Calculated properties

Cu1 Ga1 O6 Sc2 Zn1 (space group P2/m) by DFT-r2SCAN → weighted surface energy γ̄ (Wulff shape) 0.64 J m⁻², Wulff area fraction of the main facet family 58 %, Wulff shape flatness 2.55, Wulff shape elongation 1.01, Wulff shape sphericity Ψ 0.74, formation energy of a 5 nm nanoparticle -2.513 eV/atom
scandia (space group R-3c) by DFT-r2SCAN → weighted surface energy γ̄ (Wulff shape) 1.48 J m⁻², Wulff area fraction of the main facet family 55 %, Wulff shape flatness 1, Wulff shape elongation 1.01, Wulff shape sphericity Ψ 0.93, formation energy of a 5 nm nanoparticle -3.681 eV/atom
Ba4 Mn1 O6 (space group I4/mmm) by DFT-r2SCAN → weighted surface energy γ̄ (Wulff shape) 0.50 J m⁻², Wulff area fraction of the main facet family 53 %, Wulff shape flatness 1.6, Wulff shape elongation 1, formation energy of a 5 nm nanoparticle -2.614 eV/atom
polonium monosulfide (space group Cccm) by r²SCAN+rVV10 (remark: with most of the surface rearranged) → weighted surface energy γ̄ (Wulff shape) 0.36 J m⁻², Wulff area fraction of the main facet family 42 %, Wulff shape flatness 1.02, Wulff shape elongation 1.46, Wulff shape sphericity Ψ 0.93, formation energy of a 5 nm nanoparticle 0.091 eV/atom
Cu6WSiSe8 (space group F-43m) by r²SCAN+rVV10 → weighted surface energy γ̄ (Wulff shape) 0.46 J m⁻², Wulff shape flatness 1, Wulff shape elongation 1, Wulff shape sphericity Ψ 0.90, formation energy of a 5 nm nanoparticle -0.274 eV/atom
C1 N1 Nb2 (space group I41/amd) by DFT-r2SCAN → weighted surface energy γ̄ (Wulff shape) 1.46 J m⁻², Wulff shape flatness 1, Wulff shape elongation 1.06, Wulff shape sphericity Ψ 0.84, formation energy of a 5 nm nanoparticle -0.759 eV/atom
B1 Hf1 Sn1 (space group P-3m1) by DFT-r2SCAN → weighted surface energy γ̄ (Wulff shape) 0.90 J m⁻², Wulff area fraction of the main facet family 60 %, Wulff shape flatness 2.79, Wulff shape elongation 1, Wulff shape sphericity Ψ 0.75, formation energy of a 5 nm nanoparticle -0.414 eV/atom
Ca3 Cu6 La2 (space group R-3m) by r²SCAN+rVV10 → weighted surface energy γ̄ (Wulff shape) 0.77 J m⁻², Wulff area fraction of the main facet family 44 %, Wulff shape flatness 2.12, Wulff shape elongation 1, Wulff shape sphericity Ψ 0.86, formation energy of a 5 nm nanoparticle 0.063 eV/atom
N7 Pb1 Y7 (space group P4/mmm) by DFT-r2SCAN → weighted surface energy γ̄ (Wulff shape) 0.56 J m⁻², Wulff area fraction of the main facet family 64 %, Wulff shape flatness 3.74, Wulff shape elongation 1, Wulff shape sphericity Ψ 0.66, formation energy of a 5 nm nanoparticle -1.658 eV/atom
S35 Sc29 (space group R-3) by r²SCAN+rVV10 → weighted surface energy γ̄ (Wulff shape) 0.64 J m⁻², Wulff area fraction of the main facet family 46 %, Wulff shape flatness 2.18, Wulff shape elongation 1, Wulff shape sphericity Ψ 0.79, formation energy of a 5 nm nanoparticle -2.040 eV/atom
Lu2TaAlC2 (space group P63/mmc) by DFT-r2SCAN → weighted surface energy γ̄ (Wulff shape) 1.50 J m⁻², Wulff shape flatness 1, Wulff shape elongation 1.08, Wulff shape sphericity Ψ 0.90, formation energy of a 5 nm nanoparticle -0.411 eV/atom
Ba2 O12 Re1 Tl1 W2 (space group C2/c) by DFT-r2SCAN → weighted surface energy γ̄ (Wulff shape) 0.26 J m⁻², Wulff area fraction of the main facet family 57 %, Wulff shape flatness 3, Wulff shape elongation 1.06, Wulff shape sphericity Ψ 0.75, formation energy of a 5 nm nanoparticle -2.421 eV/atom
B3 Hf2 Mg1 (space group P-3m1) by DFT-r2SCAN → weighted surface energy γ̄ (Wulff shape) 1.66 J m⁻², Wulff area fraction of the main facet family 53 %, Wulff shape flatness 2.55, Wulff shape elongation 1, Wulff shape sphericity Ψ 0.81, formation energy of a 5 nm nanoparticle -0.585 eV/atom
N6 Nb2 Ti3 (space group Cmmm) by DFT-r2SCAN → weighted surface energy γ̄ (Wulff shape) 1.24 J m⁻², Wulff area fraction of the main facet family 45 %, Wulff shape flatness 1.46, Wulff shape elongation 1.21, Wulff shape sphericity Ψ 0.79, formation energy of a 5 nm nanoparticle -1.442 eV/atom
NaSr2Hf4Zn12 (space group R3m) by r²SCAN+rVV10 → weighted surface energy γ̄ (Wulff shape) 0.63 J m⁻², Wulff area fraction of the main facet family 72 %, Wulff shape flatness 4.68, Wulff shape elongation 1, Wulff shape sphericity Ψ 0.63, formation energy of a 5 nm nanoparticle -0.090 eV/atom
titanium dioxide-II (space group Pbcn) by r²SCAN+U+rVV10 → weighted surface energy γ̄ (Wulff shape) 1.37 J m⁻², Wulff area fraction of the main facet family 54 %, Wulff shape flatness 1.07, Wulff shape elongation 1.07, Wulff shape sphericity Ψ 0.94, formation energy of a 5 nm nanoparticle -3.197 eV/atom [measured: TiO2 (rutile, P42/mnm): mean surface energy 2.2 J/m² (calorimetry)]
N6 Na1 Nb6 S6 Zr3 (space group P-31m) by DFT-r2SCAN → weighted surface energy γ̄ (Wulff shape) 0.59 J m⁻², Wulff area fraction of the main facet family 61 %, Wulff shape flatness 3.48, Wulff shape elongation 1, formation energy of a 5 nm nanoparticle -1.414 eV/atom
Sc4 Se3 Sn1 (space group I4/mmm) by DFT-PBEsol → weighted surface energy γ̄ (Wulff shape) 0.55 J m⁻², Wulff area fraction of the main facet family 69 %, Wulff shape flatness 1, Wulff shape elongation 1.11, Wulff shape sphericity Ψ 0.80, formation energy of a 5 nm nanoparticle -1.307 eV/atom
Al8 Cu4 Dy1 (space group I4/mmm), face: (0 0 1) by DFT-r2SCAN → weighted surface energy γ̄ (Wulff shape) 1.22 J m⁻², Wulff area fraction of the main facet family 35 %, Wulff shape flatness 1, Wulff shape elongation 1.05, Wulff shape sphericity Ψ 0.95, formation energy of a 5 nm nanoparticle -0.201 eV/atom
Co4 Si2 Sr1 (space group P4/nmm) by DFT-r2SCAN → weighted surface energy γ̄ (Wulff shape) 0.66 J m⁻², Wulff area fraction of the main facet family 71 %, Wulff shape flatness 4.76, Wulff shape elongation 1, Wulff shape sphericity Ψ 0.63, formation energy of a 5 nm nanoparticle -0.195 eV/atom
NaLiBa2B12Se2 (space group C2221) by DFT-r2SCAN → weighted surface energy γ̄ (Wulff shape) 0.74 J m⁻², Wulff area fraction of the main facet family 63 %, Wulff shape flatness 3.86, Wulff shape elongation 1, Wulff shape sphericity Ψ 0.69, formation energy of a 5 nm nanoparticle -0.535 eV/atom
aluminium sulfide (space group R-3c) by r²SCAN+rVV10 (remark: with most of the surface rearranged) → weighted surface energy γ̄ (Wulff shape) 0.67 J m⁻², Wulff area fraction of the main facet family 33 %, Wulff shape flatness 1.43, Wulff shape elongation 1, Wulff shape sphericity Ψ 0.91, formation energy of a 5 nm nanoparticle -1.146 eV/atom
Ge1 O4 Ra2 (space group Pbam) by DFT-r2SCAN → weighted surface energy γ̄ (Wulff shape) 0.63 J m⁻², Wulff area fraction of the main facet family 34 %, Wulff shape flatness 1.51, Wulff shape elongation 1.24, Wulff shape sphericity Ψ 0.88, formation energy of a 5 nm nanoparticle -2.496 eV/atom
F1 N1 Nb1 (space group P4/mmm), face: (0 0 1) by r²SCAN+rVV10 → weighted surface energy γ̄ (Wulff shape) 1.58 J m⁻², Wulff area fraction of the main facet family 36 %, Wulff shape flatness 1.12, Wulff shape elongation 1, Wulff shape sphericity Ψ 0.91, formation energy of a 5 nm nanoparticle -1.945 eV/atom
O15 Ti8 (space group C2/m) by DFT-r2SCAN → weighted surface energy γ̄ (Wulff shape) 0.58 J m⁻², Wulff area fraction of the main facet family 36 %, Wulff shape flatness 1.96, Wulff shape elongation 1.78, Wulff shape sphericity Ψ 0.74, formation energy of a 5 nm nanoparticle -3.132 eV/atom
Al32 Ge4 Na5 (space group P-4m2) by r²SCAN+rVV10 → weighted surface energy γ̄ (Wulff shape) 0.56 J m⁻², Wulff area fraction of the main facet family 62 %, Wulff shape flatness 3.13, Wulff shape elongation 1, Wulff shape sphericity Ψ 0.73, formation energy of a 5 nm nanoparticle 0.063 eV/atom
B30 K1 Mg9 Sc9 (space group P31m) by r²SCAN+rVV10 → weighted surface energy γ̄ (Wulff shape) 0.76 J m⁻², Wulff area fraction of the main facet family 77 %, Wulff shape flatness 6.04, Wulff shape elongation 1, Wulff shape sphericity Ψ 0.56, formation energy of a 5 nm nanoparticle -0.414 eV/atom
Be1 Ca1 S6 Si2 (space group I4/mcm) by r²SCAN+rVV10 → weighted surface energy γ̄ (Wulff shape) 0.40 J m⁻², Wulff area fraction of the main facet family 68 %, Wulff shape flatness 1, Wulff shape elongation 2.81, Wulff shape sphericity Ψ 0.78, formation energy of a 5 nm nanoparticle -1.102 eV/atom
Th3Te (space group Pbcm) by DFT-r2SCAN → weighted surface energy γ̄ (Wulff shape) 0.46 J m⁻², Wulff area fraction of the main facet family 67 %, Wulff shape flatness 3.6, Wulff shape elongation 1.06, Wulff shape sphericity Ψ 0.67, formation energy of a 5 nm nanoparticle -0.348 eV/atom
Au1 La5 Te4 (space group C2/m) by r²SCAN+rVV10 → weighted surface energy γ̄ (Wulff shape) 0.63 J m⁻², Wulff area fraction of the main facet family 62 %, Wulff shape flatness 1.13, Wulff shape elongation 1.04, formation energy of a 5 nm nanoparticle -1.439 eV/atom
Al6O (space group P3m1) by r²SCAN+rVV10 → weighted surface energy γ̄ (Wulff shape) 0.74 J m⁻², Wulff area fraction of the main facet family 58 %, Wulff shape flatness 2.85, Wulff shape elongation 1, Wulff shape sphericity Ψ 0.75, formation energy of a 5 nm nanoparticle -0.604 eV/atom
Li2 O3 Zr4 (space group R-3m) by DFT-r2SCAN → weighted surface energy γ̄ (Wulff shape) 0.91 J m⁻², Wulff area fraction of the main facet family 59 %, Wulff shape flatness 2.87, Wulff shape elongation 1, Wulff shape sphericity Ψ 0.76, formation energy of a 5 nm nanoparticle -1.790 eV/atom